Within rev-vdW-DF2, orthorhombic ordered W0.5Mo0.5Te2 [Cmm2] is found to have a m_h* (harmonic average over directions) of 1.493 m_0.

Within PBEsol+DMFT, a V_Ni× center in tetragonal Fe2Co5Ni [I4/mmm] (32-site supercell) is found to have a largest long-lived d-shell local moment in the paramagnetic state of 2.221 μ_B and a maximum short-time (τ = 0) d-shell moment of 2.586 μ_B.

Within r2SCAN+rVV10, hexagonal Mg6ZnIn2 [P-62m] is found to have a volume of 21 Å^3/atom.

The (110) face of fcc zirconium (slab thickness = 11.0 Å) was studied in GGA-PBEsol, where its density of electronic states g(E) within roughly 0.2 eV on either side of the Fermi level equals 1.527 states/eV per atom.

Within HISS, the (001) face of tetragonal YAgS2 [P-421m] (slab thickness = 4.1 Å) (remark: doubtful: it includes the strain energy of another functional's geometry) is found to have a surface energy of 0.4 J m⁻².

triclinic PdSe6I2 [P-1] was studied in HSE06+D3, where its volume equals 30 Å^3/atom.

Within GGA-PBEsol, a Ta_In center (site 2 of 3) in hexagonal Pt3In2 [P63/mmc] (substitution level 1/16) is found to have a density of electronic states g(E) within roughly 0.4 eV on either side of the Fermi level of 0.280 states/eV per atom.

Within HSE, a Ta_Ti center in monoclinic ordered Hf0.5Ti0.5Ge2 [C2/m] (substitution level 1/6) (remark: doubtful: it includes the strain energy of another functional's geometry) is found to have a substitution energy E_sub of 0.0 eV.

A Cd_Ag center (site 4 of 6) in trigonal AuAg3In2 [P3m1] (substitution level 1/24) was studied in r²SCAN, where its substitution energy E_sub equals -0.1 eV.

The (010) face of orthorhombic Hf5Ga [Cmmm] (slab thickness = 6.5 Å) was studied in GGA-PBEsol, where its density of electronic states g(E) within roughly 0.2 eV on either side of the Fermi level equals 1.733 states/eV per atom.

A Cl_S center (site 2 of 2) in a sheet of ordered W0.75Mo0.25STe (substitution level 1/12) was studied in BEEF-vdW (remark: doubtful), where its work function φ equals 4.1 eV.

A V_In× center (12-fold site) in tetragonal HfCoIn5 [P4/mmm] (pure-element reservoirs, 28-atom supercell) was studied in r²SCAN, where its energy of formation equals 0.2 eV.

An Al_In center in tetragonal WIr2In [P4/mmm] (substitution level 1/8) was studied in r²SCAN, where its density of electronic states g(E) within roughly 0.4 eV on either side of the Fermi level equals 0.440 states/eV per atom.

tetragonal Y4Sb3Bi [I4/mmm] was studied in HSE (remark: doubtful: the average over energy may be far from the value at the Fermi level itself, and can even change the other way), where its density of electronic states g(E) within roughly 0.4 eV on either side of the Fermi level equals 0.094 states/eV per atom.

monoclinic Hf5TeSe7 [Cm] was studied in r²SCAN, where its calculated density equals 8.430 g/cm³, its nearest-neighbor distance averaged over all atoms equals 2.684 Å, its lattice constant a equals 12.60 Å, its cell parameter along the b axis equals 7.539 Å, its c lattice constant equals 9.040 Å and its interaxial angle β in the conventional cell equals 133.8 degrees.

Within GGA-PBEsol, a Vac_Hf× center (site 3 of 3) in tetragonal Hf3Zr2VN6 [P4mm] (pure-element reservoirs, 48-atom supercell) (remark: not the ground state) is found to have an energy of formation of 3.4 eV.